Calculated properties

Compound, System, Method, Remark, Result
otherwise adsorbate-free Ge(001)-(2×1), "reaction SnH3* → SnH2* + H* (decomposition of an adsorbed fragment; the group's H moves to a surface Ge atom that is two bonds from its site, and its Sn atom bonds to a surface Ge atom that is two bonds from its site) at the two atoms of one dimer (Ge-SnH3 and Ge-H), surface supercell of 2.56 nm²", r2SCAN+rVV10, "not checked against measurements; a state with two lone dangling bonds may have a lower, spin-polarized form", reaction energy -0.52 eV
clean (110) face of InSb, "reaction CBr4(g) → CBr3* + Br* (dissociative adsorption; CBr3 goes to the Sb atom and Br to the In atom) at two bonded surface atoms (bare In and bare Sb), surface supercell of 1.80 nm²", r2SCAN+rVV10, -, zero-point correction to the adsorption energy before reaction 0.00 eV; zero-point correction to the reaction energy (from the separated reactants to the product) 0.00 eV